Computed values

formula	space group	system	method	remark	result
ScCd3	P63/mmc	-	PBEsol	-	density of states within about 0.2 eV of the Fermi energy 0.582 states/eV per atom
BiCaS₂F	No. 129	2D sheet, 2 layers	HSE06@PBE	doubtful: the k-points may have missed a band edge, or a crossing of bands	electron affinity (EA) 4.24 eV
CdAl2	Immm	-	RPBE	doubtful: it relaxed to a cell whose proportions differ from the given one's by over 8%	E_f 0.14 eV/atom
PtSnSe₄	No. 12	2D sheet, 2 layers	vdW-DF-cx	-	electron affinity (EA) 4.93 eV